First-principles data

Q: What does GGA-PBE give for scandium aluminate (space group #161)?
A: The harmonic average of the effective mass of holes over crystal directions is 1.103 m0.

Q: What does r²SCAN give for CsCl-type LiAg (space group #221) (remark: doubtful)?
A: The average electron speed at the Fermi level is 10.59 10⁵ m/s.

Q: What does PET-MAD-S 1.6 (machine-learned potential) give for Na₂AlBC₂ (space group #187) (under an applied pressure of 2 GPa)?
A: The lowest zone-centre optic mode frequency (negative when imaginary) is 115.0 cm^-1.

Q: What does PBEsol+D3 give for ordered Cd₀.₅Zn₀.₅S (space group #156) (+3% isotropic strain within the (112̄0) plane)?
A: The harmonic average of the effective mass of holes over crystal directions is 0.406 m0.